Crystal & Space group & System & Functional & Remark & Result \\
\hline
wurtzite ZnO & P6$_3$mc & complex formed by an O-site vacancy and an O-site vacancy, lowest-energy configuration for each charge state & HSE06 hybrid DFT & not checked against measurements & change in formation energy at a hydrostatic volume change of -1.5% (charge +2, Fermi level at the valence band top) 78 meV; change in formation energy at a hydrostatic volume change of +1.5% (charge +2, Fermi level at the valence band top) -98 meV; change in formation energy at -2% biaxial strain in the (001) plane (charge +2, Fermi level at the valence band top) 177 meV; change in formation energy at +2% biaxial strain in the (001) plane (charge +2, Fermi level at the valence band top) -284 meV; change in formation energy at -1% strain under uniaxial stress along [100] in the most favourable orientation (charge +2, Fermi level at the valence band top) 42 meV; change in formation energy at +1% strain under uniaxial stress along [100] in the most favourable orientation (charge +2, Fermi level at the valence band top) -16 meV \\
amorphous In2O3 & - & In atom (bonded to 6 O; 3.82 Å from the defect) at an O vacancy holding one H (charge +1; as H on metal; the missing O was bonded to 3 In; nearest metals In at 2.1 Å, In at 2.3 Å, In at 3.1 Å, In at 3.7 Å and In at 3.9 Å) & LAK on r2SCAN geometries & such values missed their lab check, which had only other elements; a learned potential made the glass; includes a lasting rearrangement of the glass & quadrupole coupling C_Q of ¹¹⁵In -165 MHz \\
a-Si$_3$N$_4$ with an areal density of 4.3 per nm² for NH$_2$ and 4.3 per nm² for NH & - & reaction [C5H7O2]* + Ru(EtCp)(NC4H4) → EtCp* + [C5H7O2]Ru(NC4H4) (Ru(EtCp)(NC4H4) = (ethylcyclopentadienyl)(pyrrolyl)ruthenium) at a full inhibitor layer of acetylacetone (enol) (bound by Hacac + NH2* → C5H7O2* + NH3; 3.4 per nm²), less one molecule per cell,, 1.16 nm² supercell, gas pressure 10 Pa & transition-state theory on r2SCAN+rVV10 & not checked against measurements; from a constrained structure, not a true saddle; its edge-sharing tetrahedra may be unusually reactive; one patch of a glass that a learned potential made; the final products' energy is unknown; the slab has a lower form; with estimated vibrations & log10 of the net rate per site in s⁻¹, ignoring competing reactions (150 °C) -68.0; log10 of the net rate per site in s⁻¹, ignoring competing reactions (250 °C) -55.3; log10 of the net rate per site in s⁻¹, ignoring competing reactions (350 °C) -46.7 \\
AlN & P6$_3$mc & recoiling Al atom, wurtzite lattice, 4 N nearest neighbours, simulation cell of 192 atoms at 0 K, initial velocity at roughly 3° to [11$\bar{2}$0] and 33° to the direction towards a bonded neighbour, along a line passing 0.2 Å from the Al atom 3.1 Å in front & r2SCAN molecular dynamics & - & farthest excursion of the struck atom (after a recoil of 11.9 eV) 1.44 Å; farthest excursion of the struck atom (after a recoil of 14.3 eV) 1.67 Å; farthest excursion of the struck atom (after a recoil of 17.2 eV) 1.87 Å; farthest excursion of the struck atom (after a recoil of 20.6 eV) 2.03 Å; farthest excursion of the struck atom (after a recoil of 24.8 eV) 2.15 Å; farthest excursion of the struck atom (after a recoil of 29.7 eV) 2.27 Å \\
gaseous CuCp(NCMe) & - & name: (acetonitrile)(cyclopentadienyl)copper & ωB97M-V//ωB97X-D3(BJ) & not checked against measurements & vertical ionization energy 6.76 eV; adiabatic ionization energy 6.62 eV; adiabatic electron affinity (the anion is rearranged) 0.03 eV; anion vertical detachment energy (the anion is rearranged) 1.30 eV \\
isolated slab with 6 metal-atom layers built from bulk ferroelectric Pca21 Hf$_{0.5}$Zr$_{0.5}$O$_2$ in the (010) orientation & - & polar along c, Hf and Zr ordered in alternate layers, after adsorption of 1 NH$_3$ on each face of the 27 Å² cell & r2SCAN on r2SCAN+rVV10 geometries & not checked against measurements; sensitive to the arrangement of H & magnitude of the difference between its faces' vacuum levels 0.00 eV \\
RhF5 adsorbed on Al/Rh-terminated RhAl(110) & - & - & RPBE//rev-vdW-DF2 & the same calculation in rev-vdW-DF2 missed its lab check on binding energies & harmonic free energy of adsorption at 10 Pa (200 °C) -4.77 eV; harmonic free energy of adsorption at 10 Pa (300 °C) -4.51 eV; harmonic free energy of adsorption at 10 Pa (400 °C) -4.26 eV \\
bare buckled-dimer Ge(100), p(2×2) cell, following fluorine adsorption to 12.5 × 10¹⁴ cm⁻² & - & removal of one surface atom as GeF4(g), periodic surface cell, 1.28 nm² in area & r2SCAN+rVV10 & not checked against measurements; a rebuilt layer, which a real surface needn't reach; an upper bound & removal energy (at the easiest site found, with any ligands taken from the surface) 2.22 eV \\
polar Pca2₁ phase of ZrO$_2$ with 3.12 cat.% Sr and compensating vacancies on 1.56% of O sites & - & ε$_{biax}$ = +1%, (111) film, one Zr$_{31}$SrO$_{63}$ SQS, monodomain, axes: 1 long, 3 along P (P = 0 in fluorite) & r2SCAN meta-GGA & not checked against measurements & elastic constant C44 79 GPa; elastic constant C55 67 GPa; elastic constant C66 100 GPa \\
isolated slab with 8 metal-atom layers built from bulk ferroelectric Pca21 HfO$_2$ in the (101) orientation & - & polar along c, unpassivated, lateral cell optimized, areas and face polarities as cut & r2SCAN+rVV10 & this method missed its lab check; the film left that phase as it relaxed, and what it became depends on the search & change from the bulk in the spacing between cation layers 7 and 8 (counted from the polarization's positive face) -1.5 % \\
the gas-phase dissociative electron attachment e⁻ + CF3OH → CF3⁻ + OH & - & parent molecule: trifluoromethanol & B2GP-PLYP-D3(BJ)//ωB97X-D3(BJ) & not checked against measurements & thermochemical threshold energy at 0 K 3.09 eV \\
bare Ir(111) & - & Al atom (in CH3Al; bonded to C, and to 3 Ir of the surface) of reacted AlHMe2 (split into CH3Al (on Ir), H (on Ir) and CH3 (on Ir)), coverage 0.98 per nm² & r2SCAN+rVV10 & other products may be lower & bond length Al-C 1.94 Å; shortest bond length Al-Ir (to the surface) 2.47 Å; longest bond length Al-Ir (to the surface) 2.52 Å; height above the adsorbate-free surface's top heavy atom 1.9 Å \\
wurtzite-type GaN with scandium substituted on 66.7% of the cation sites & - & fully relaxed, single Sc$_{32}$Ga$_{16}$N$_{48}$ SQS & r2SCAN meta-GGA & not checked against measurements & longitudinal sound speed along c at open circuit 7.21 km/s \\
gaseous TaCl5(C2H4) & - & name: pentachloro(ethylene)tantalum & ωB97M-V//ωB97X-D3(BJ) & - & change in the cation's energy on relaxing from the neutral's geometry (the cation is rearranged) -1.33 eV; change in the anion's energy on relaxing from the neutral's geometry -0.49 eV \\
wurtzite-type ZnO with magnesium substituted on 33.3% of the cation sites & - & fully relaxed, single Zn$_{32}$Mg$_{16}$O$_{48}$ SQS & r2SCAN+rVV10 & not checked against measurements & lattice constant a 3.239 Å; lattice constant c 5.157 Å \\
TiO$_2$ crystallized in the anatase phase & - & (001) film, +0.5% epitaxial strain, I41/amd phase, ideal anatase axes, a ≤ b & DFT-LDA & the same calculation in r2SCAN+rVV10 missed its lab check; r2SCAN+rVV10 missed a lab check of how strain shifts anatase's soft mode & soft-mode frequency along a 232 cm-1; soft-mode frequency along b 232 cm-1; soft-mode frequency along c 350 cm-1; soft-mode share of the ionic permittivity along a 0.80; soft-mode share of the ionic permittivity along b 0.80; soft-mode share of the ionic permittivity along c 1 \\
the reaction Al(CH3)2* → Al(CH3)* + CH3* on Al/Ir-terminated IrAl(110) & - & - & RPBE//rev-vdW-DF2 & this method puts whole depositions too far uphill & reaction energy (each species adsorbed separately) -0.46 eV \\
Cl loss from SOCl$_2$⁺ to give SOCl⁺ in the gas phase & - & - & ωB97M-V//ωB97X-D3(BJ) & not checked against measurements & dissociation energy at 0 K 0.94 eV \\
splitting of CHCHCC* into co-products CHCC* and CH* on the (10$\bar{1}$5) face of ruthenium & - & - & harmonic transition-state theory on RPBE//rev-vdW-DF2 & - & log10 of the forward rate constant in s⁻¹ (200 °C) 2.9; log10 of the forward rate constant in s⁻¹ (300 °C) 4.8; log10 of the forward rate constant in s⁻¹ (400 °C) 6.1; log10 of the backward rate constant in s⁻¹ (300 °C, per site at unit coverages) 2.3 \\
ZrO$_2$(001) (monoclinic phase, bare surface) & - & etch step *Zr + *OH + HF(g) → *Zr-F + H2O(g) (HF turning OH into H2O; once the site has reacted with 1 HF), periodic surface cell, 1.07 nm² in area & ωB97M-V//r2SCAN+rVV10 & not checked against measurements; a barrierless path may exist; a lower path may exist; the surface is metastable, as it has a lower form & activation barrier (from the adsorbed state) 0.70 eV; transition-state energy (relative to the separated reactants) -0.14 eV; reverse barrier (from the adsorbed products) 0.88 eV \\
polar orthorhombic Hf$_{0.5}$Zr$_{0.5}$O$_2$ with Ge substituting for 3.12% of the cations & - & fully relaxed, single Zr$_{16}$Hf$_{15}$GeO$_{64}$ SQS & r2SCAN+rVV10 & - & density 8.118 g/cm³; effective polar phonon frequency 306 cm-1 \\
free pair of neutral hydrogen and zirconium atoms & - & lowest-lying electronic state obtained & scalar-relativistic r2SCAN & - & highest occupied orbital energy (0.05 Å apart) -3.89 eV; highest occupied orbital energy (0.07 Å apart) -4.02 eV; highest occupied orbital energy (0.1 Å apart) -4.03 eV; highest occupied orbital energy (0.125 Å apart) -4.02 eV; highest occupied orbital energy (0.15 Å apart) -4.02 eV; highest occupied orbital energy (0.2 Å apart) -4.03 eV \\
free pair of neutral yttrium and tungsten atoms & - & lowest-lying electronic state obtained & scalar-relativistic r2SCAN & - & energy of the next electron configuration found above the lowest (1.6 Å apart) 0.42 eV; energy of the next electron configuration found above the lowest (1.8 Å apart) 0.62 eV; energy of the next electron configuration found above the lowest (2 Å apart) 0.63 eV; energy of the next electron configuration found above the lowest (2.2 Å apart) 0.59 eV \\
rutile SnO$_2$ & P4$_2$/mnm & As substituting for Sn, +1 charge state, 1 × 10²⁰ defects per cm³, at 300 K within the relaxation time approximation, excluding scattering by free carriers & HSE06 (partly with r2SCAN force constants) + T-matrix and Boltzmann transport & the same calculation in r2SCAN missed its lab check on dopants that give free carriers; the defect's scattering is probably a little low & phonon frequency (below which 50% of the heat is carried) 2.7 THz; phonon mean free path (below which 50% of the heat is carried) 91 nm \\